crystal  case  theory  remark  log10 k$_{fwd}$ (k$_{fwd}$ in s⁻¹, adsorbed reactant) at 250 °C
amorphous Al2O3 with 7.2 OH per nm²  reaction BuPO3H2 → O2P(OH)Bu* + H* (by O-H scission; BuPO3H2 = butylphosphonic acid), 1.11 nm² cell, gas at 10 Pa  transition-state theory on rev-vdW-DF2//r²SCAN+rVV10  this method missed its lab check on sticking probabilities; one patch of a glass that a learned potential made; other bonds change too; the slab has a lower form; with estimated vibrations  7.1
a-SiO$_2$ (4.1 OH/nm²)  reaction O-H* + Hf(NMe2)4 → O-Hf(NMe2)3* + HNMe2 (Hf(NMe2)4 = tetrakis(dimethylamido)hafnium) at a full inhibitor layer of CF3COOH (bound by CF3COOH + OH* → C2O2F3* + H2O; 3.4 per nm²), less one molecule per cell,, A = 1.45 nm², P = 10 Pa  transition-state theory on optB88-vdW//r²SCAN+rVV10  not checked against measurements; from a constrained structure, not a true saddle; one patch of a glass that a learned potential made; the slab has a lower form; with estimated vibrations  6.1
clean TiN (100) facet  reaction Ru(PhEt)(Et-chd) → Ru(PhEt)* + Et-chd* (Ru(PhEt)(Et-chd) = (1-ethyl-1,4-cyclohexadiene)(ethylbenzene)ruthenium) at a full inhibitor layer of butanethiol (bound by BuSH → C4H9S* + ½ H2; 5.6 per nm²), A = 1.78 nm², P = 10 Pa  transition-state theory on optB88-vdW//r²SCAN+rVV10  not checked against measurements; from a constrained structure, not a true saddle; its electronic state is in doubt; the inhibitors move aside, over an unknown barrier; the reference layer relaxed to a lower form; with estimated vibrations  -68.5
amorphous WO$_3$ surface bearing 4.1 OH groups per square nanometer, a model of the native oxide on W metal  reaction O-[C3H9Si]* + HfCl4 → O-HfCl3* + [C3H9Si]Cl at a full inhibitor layer of (dimethylamino)trimethylsilane (bound by SiMe3(NMe2) + H* → SiC3H9* + C2H7N; 2.7 per nm²), less one molecule per cell,, A = 1.46 nm², P = 10 Pa  transition-state theory on optB88-vdW//r²SCAN+rVV10  not checked against measurements; one patch of a glass that a learned potential made; with estimated vibrations  -6.3
amorphous Si3N4 with 4.3 NH2 and 4.3 NH per nm², carrying the product of N-H* + Mo(NtBu)2(NMe2)2 → N-Mo(NtBu)2(NMe2)* + HNMe2  reaction Mo(NtBu)2(NMe2)* + H2 → MoH(NtBu)(NHtBu)(NMe2)*, A = 2.33 nm², P = 10 Pa  transition-state theory on rev-vdW-DF2//r²SCAN+rVV10  not checked against measurements; its edge-sharing tetrahedra may be unusually reactive; one patch of a glass that a learned potential made; the slab has a lower form; with estimated vibrations  -1.6
amorphous HfO2 with 6.7 OH per nm²  reaction [C4H10N]* + Hf(NMe2)4 → NMe2* + [C4H10N]Hf(NMe2)3 (Hf(NMe2)4 = tetrakis(dimethylamido)hafnium) at a full inhibitor layer of butylamine (bound by BuNH2 + OH* → C4H10N* + H2O; 4.2 per nm²), less one molecule per cell,, 1.19 nm² cell, gas at 10 Pa  transition-state theory on optB88-vdW//r²SCAN+rVV10  not checked against measurements; from a constrained structure, not a true saddle; one patch of a glass that a learned potential made; the constraint may raise the top; the products lie above the transition state; with estimated vibrations  -1.9
bare ruthenium(0001)  reaction [S]* + Ru(tmm)(CO)3 → [S]Ru(tmm)(CO)2* + CO (Ru(tmm)(CO)3 = tricarbonyl(trimethylenemethane)ruthenium) at a full inhibitor layer of benzenethiol (bound by PhSH → C6H5* + S* + ½ H2; 1.9 per nm²), A = 1.57 nm², P = 10 Pa  transition-state theory on optB88-vdW//r²SCAN+rVV10  not checked against measurements; an unconfirmed saddle; with estimated vibrations  -0.9
bare tungsten(110)  reaction Hf(NMe2)4 → C8H23HfN4* + H* (by C-H scission; Hf(NMe2)4 = tetrakis(dimethylamido)hafnium) at a full inhibitor layer of butylphosphonic acid (bound by BuPO3H2 → PC4H10O3* + ½ H2; 5.4 per nm²), less one molecule per cell,, A = 1.48 nm², P = 10 Pa  transition-state theory on optB88-vdW//r²SCAN+rVV10  not checked against measurements; from a constrained structure, not a true saddle; the reference layer relaxed to a lower form; with estimated vibrations  -32.9